AlB2-type VB2 [P6/mmm]; MACE-MPA-0 (machine-learned potential); lowest optical phonon frequency at Γ (imaginary shown as negative): 443.9 cm^-1